Computed values

r²SCAN+U+rVV10 gives TiMoBr2Cl4 (#13) a ΔHf of -1.46 eV per atom.
r²SCAN predicts that Ca2TiS4 (Cmmm) has a ΔHf of -1.99 eV per atom.
GGA-PBE gives La3Pu2Sb3 (#193) a ΔHf of -0.87 eV per atom.
r²SCAN gives Ti3Mo3Os2 (R32) a ΔHf of -0.32 eV per atom.
r²SCAN+rVV10 predicts that TlCuMn2Te3 (#38) has a ΔHf of -0.31 eV per atom.
r²SCAN gives SrIr (P63/mmc) a ΔHf of -0.36 eV per atom.
r²SCAN gives BaWON2 (Cmc21) a ΔHf of -1.55 eV per atom.
r²SCAN gives Ni3Fe3O8 (#166) a ΔHf of -1.47 eV per atom.